First-principles data

Task: estimate the r2SCAN ΔSCF result for an O atom (neighbours Ga at 2.08 Å (which has 6 O), In at 2.12 Å (6 O), Ga at 2.19 Å (5 O), In at 2.28 Å (6 O); 3.9 Å from the defect) at interstitial H (charge -1; as H on metal; nearest metals Ga at 1.7 Å, Ga at 1.9 Å, Ga at 2.8 Å, Ga at 2.9 Å and In at 3.3 Å) in amorphous In-Ga-Zn oxide (In:Ga:Zn = 3:2:1) (remark: not checked against measurements; a learned potential made the glass; usually not the lowest form at this charge; without the cell's charged background, about 0.2 eV higher per unit of positive charge).
Answer: core-level O 1s binding-energy shift (relative to its element's mean in the defect-free film) -0.69 eV

Q: What does PBEsol ΔSCF on r2SCAN+rVV10 geometries give for an O atom (bonded to H and C) of intact adsorbed hexafluoroacetylacetone (enol) on GaAs(110) (clean surface) (areal coverage of 0.74 per square nanometer) (remark: not checked against measurements)?
A: The core-level O 1s binding-energy shift (relative to O bonded to H and C in gaseous Hhfac) is -3.10 eV.

Task: estimate the PBEsol ΔSCF on HSE06 geometries result for an O atom (bonded to 3 Si at 1.76 to 1.83 Å; 4.3 Å from the defect's centre; 1.6 Å into the amorphous SiO2 from the interface) at an O vacancy (charge +2; 0.2 Å into the amorphous SiO2 from the interface) in a stack of Si3N4 with an overlayer of SiO2 (remark: atoms' shifts narrowly missed their lab check; one small model of the interface; the defect has rebonded away from its first site).
Answer: core-level O 1s binding-energy shift (relative to the same atom without the defect) 2.56 eV, initial-state part of the O 1s shift (relative to the same atom without the defect) 3.00 eV and final-state (screening) part of the O 1s shift (relative to the same atom without the defect) -0.44 eV

Q: What does PBEsol ΔSCF on HSE06 geometries give for an O atom (bonded to 1 Si at 1.63 Å, 1 Hf at 2.08 Å and 1 Zr at 2.34 Å; 3.2 Å from the defect's centre; at the interface) at an O vacancy with added F (charge 0; spin moment 1 μB; 0.7 Å into the orthorhombic Hf0.5Zr0.5O2 from the interface) in a stack of layer of (100)-oriented o-Hf0.5Zr0.5O2 with an amorphous SiO2 underlayer (remark: atoms' shifts narrowly missed their lab check; one small model of the interface; the alloy is an ordered stand-in; the mean of any spin-split line)?
A: The core-level O 1s binding-energy shift (relative to the mean line inside the orthorhombic Hf0.5Zr0.5O2 without the defect) is 0.47 eV.